First-principles data

2H delafossite AgAlO2 was studied in HSE06, where its theoretical Eg^dir equals 4.08 eV.
ZrTi2Ga (Cmcm, No. 63) (compare: mixture) was studied in RPBE, where its RPBE equilibrium volume equals 19.00 Å^3/atom, its RPBE enthalpy of formation ΔHf at 0 K equals -0.315 eV/atom and its largest atomic magnetic moment calculated with the RPBE functional equals 0.00 μB.
boron in the (001) face of silicon at +3 percent strain with the arsenic chemical potential set to Δμ = −0.34 eV was studied in r2SCAN, where its threshold chemical potential for clearing equals -0.896 eV, its average surface stress equals 2.00 N/m, its margin to a phase boundary equals 0.49 eV and its seg. energy equals -0.186 eV.
Mg7Ga4B12 (R3m, No. 160) (no spin) was studied in r2SCAN, where its crystallographic density Dx equals 3.70 g/cc, its cohesion energy equals 4.35 eV/atom and its density of states at the Fermi energy equals 0.216 per eV per atom.
Within r2SCAN, Ba2SeS (R-3m, No. 166) is found to have an average volume per atom of 34.9 Å^3/atom.
Within PBEsol, NiSi2 on Si, type B, 1/3 B in plane 0, doped to 2.5 × 10²⁰ cm⁻³ is found to have an interfacial work of separation of 2.64 J/m^2 and a depth of the Fermi level EF inside the slab's energy bands of 0.049 eV.
LiYSn (F-43m, No. 216) was studied in PBE, where its average volume per atom equals 23.7 Å^3/atom.
A (001) slab of LaCoSi (P4/nmm, No. 129) was studied in RPBE, where its RPBE-calculated nitrogen adsorption energy ΔE_N* equals -0.81 eV.
Within PBE, PtNbS2 (P-6m2) is found to have a theoretical band gap of 0.00 eV.
Within r²SCAN+rVV10, LiPaO3 (I41/amd, No. 141) is found to have an average volume per atom of 11.2 Å^3/atom.
Within HSE06, TiGeO4 (P21/c, No. 14) is found to have a theoretical band gap of 3.23 eV.
Within PBE, CsLiIr4Si3 (P4/mmm, No. 123) is found to have a formation energy per atom of -0.49 eV/atom.